r2SCAN+U predicts that Sr2InWO6 (space group P21/c) has a μ_0M_s of 0.087 T.